Computed values

We ran r²SCAN+SOC on Au substituting for Ag in Sc3AgIn2 (P-3m1) (1 in 6) and found that its density of states within about 0.4 eV of the Fermi level is 0.730 states/eV per atom.